{"compound": "CsP2S7V", "space_group": "#5", "method": "r²SCAN shifted to the HSE06 gap", "refractive index at 589 nm (along c)": 2.09, "refractive index at 589 nm (along b)": 2.27, "refractive index at 589 nm (perpendicular to the bc plane)": 2.33}